{"formula": "Mo2SiGe3", "sg": "Cm", "case": "neutral Si vacancy, 36 atoms/cell", "xc": "r2SCAN", "mean radial shift ⟨Δr⟩ of the defect's first neighbours (negative if inward) [angstrom]": -0.016, "largest displacement magnitude among host-lattice atoms [angstrom]": 0.221}
{"formula": "SnGe8Si3", "sg": "Pmm2", "case": "neutral Si vacancy (site 2 of 3), 24 atoms/cell", "xc": "optB88-vdW", "calculated E_gap (HOMO-LUMO) [eV]": 0.000}
{"formula": "Tl2PdHgCl6", "sg": "C2/m", "xc": "LDA", "remark": "doubtful", "reciprocal of the direction-averaged inverse hole effective mass [m₀]": 1.728}
{"formula": "Nb6MoRu", "sg": "I4/mmm", "case": "(1 0 0) slab, 6.8-Å-thick slab", "xc": "r2SCAN", "calculated band gap [eV]": 0.00}
{"formula": "BaLaNO", "sg": "Pca2_1", "case": "neutral La vacancy, 32 atoms/cell", "xc": "r2SCAN", "total spin magnetic moment of the cell [μB]": 3, "max. atomic spin moment m_s [μB]": 0.643}
{"formula": "WPt3Cu2", "sg": "P4/mmm", "case": "(1 1 0) slab, 5.9-Å-thick slab", "xc": "PBEsol", "E_vac − E_F [eV]": 5.20}
{"formula": "AlB2-type ScB2", "sg": "P6/mmm", "xc": "r²SCAN+D3(BJ)+SOC", "electronic density of states near the Fermi level (within about 0.4 eV) [states/eV per atom]": 0.275}
{"formula": "IrRh2Pt", "sg": "R-3m", "case": "(11-20) surface, 5.4 Å film", "xc": "MS0", "electronic density of states near the Fermi level (within about 0.2 eV) [states/eV per atom]": 1.832}
{"formula": "ZrSnSe4", "sg": "C2/m", "case": "sheet, 2 layers", "xc": "TM", "E_vac − E_F [eV]": 5.97}
{"formula": "LuFe2Si2", "sg": "I4/mmm", "case": "(1 0 0) slab, 3.9-Å-thick slab", "xc": "HSE12s", "calculated band gap [eV]": 0.00}
{"formula": "BaIrNiSi2", "sg": "I-4m2", "xc": "MACE-MPA-0 (machine-learned potential)", "Hill-averaged shear modulus G_H [GPa]": 35.15, "E_VRH [GPa]": 91.21, "single-crystal elastic constant C11 [GPa]": 137.1, "single-crystal elastic constant C12 [GPa]": 40.84, "single-crystal elastic constant C13 [GPa]": 60.69, "single-crystal elastic constant C33 [GPa]": 86.37}
{"formula": "Nb2WMoSe8", "sg": "P3m1", "case": "Bi on the Nb site (site 1 of 2), 1/8 substitution", "xc": "rVV10", "electronic density of states near the Fermi level (within about 0.4 eV) [states/eV per atom]": 0.368}
{"formula": "Nb2TiSe6", "sg": "C2/m", "xc": "HSE06+D3(BJ)", "remark": "doubtful: it includes the strain energy of another functional's geometry", "E_form [eV/atom]": -1.01}
{"formula": "TaNbC", "sg": "P3m1", "xc": "HSE06", "electronic density of states near the Fermi level (within about 0.4 eV) [states/eV per atom]": 0.227}
{"formula": "aragonite CaCO3", "sg": "Pnma", "case": "(001) surface, 7.9 Å film", "xc": "PBEsol", "electron affinity [eV]": 0.88}
{"formula": "Ni2SnSb", "sg": "Pmmn", "xc": "HSE06", "electronic density of states near the Fermi level (within about 0.2 eV) [states/eV per atom]": 0.394}